Calculated properties

Calculations on Zn at the Ga position (Zn_{Ga}) (site 2 of 3) in monoclinic As5Ga3In3P [No. 8] (1 out of 9) with LDA yield a calculated HOMO-LUMO energy gap ΔEHL of 0.000 eV.
With HSE06, we obtain for orthorhombic CuLuO3 (100) [No. 62] (12.2 Å thin film) a surface formation energy of 1.03 J m⁻².
With PET-MAD-S 1.6 (machine-learned potential), we obtain for monoclinic AsGa3InSb3 (010) [No. 8] (11.0 Å thin film) a surface formation energy of 0.33 J m⁻².
With HSE06, we obtain for rhombohedral InScSe2 [No. 166] a formation energy of -1.35 eV atom⁻¹.
With LDA, we obtain for monoclinic CsI3Zn (110) [No. 12] (8.2 Å thin film) a surface formation energy of 0.19 J m⁻².
Calculations on a (100) film of CaAu2Si2 (about 11 Å thick) with PBEsol+D3 yield a work function Φ of 4.32 eV.
With r2SCAN, we obtain for Zn at the Au position (Zn_{Au}) (next to 6 Bi and 2 Cu) in trigonal Au2Bi3Cu4Sn3 [No. 156] (1 out of 6) an a-axis length of 4.343 Å, a c-axis lattice parameter of 15.70 Å, an average distance from the dopant site to its 8 nearest neighbors of 2.856 Å and a change in cell volume per atom of -0.353 %.
Calculations on a (101)-oriented film of Al5Cu2 (t ≈ 8 Å, outermost Cu atoms replaced with Co) with AM05 (remark: doubtful) yield a DOS within ~0.2 eV of EF of 0.594 states/eV per atom and a highest spin magnetic moment among all atomic sites of 0.894 Bohr magnetons.
With r2SCAN, we obtain for P at the Ge position (P_{Ge}) (site 4 of 12) in monoclinic Ge3Sn [No. 8] (1 out of 36) an a-axis length of 7.254 Å, a unit-cell parameter b of 4.190 Å, a c-axis lattice parameter of 27.38 Å, an average distance from the dopant site to its 4 nearest neighbors of 2.467 Å and a change in cell volume per atom of 0.099 %.
With r2SCAN, we obtain for La4NiPdN4 [Cmmm] a B0 of 118 GPa.
With vdW-DF2, we obtain for tetragonal AlRu2W (110) [No. 123] (6.3 Å thin film) a work function Φ of 4.69 eV.
With HISS, we obtain for monoclinic C2HfN2Nb3 (010) [No. 8] (4.6 Å thin film) a DOS within ~0.2 eV of EF of 0.511 states/eV per atom.